First-principles data

* ordered Si1.5Ge1.5N4 in C2, #5: GGA-PBEsol (remark: doubtful: it includes the strain energy of another functional's geometry) mixing energy relative to Ge3N4 and Si3N4 in the I-43d structure 0.945 meV per atom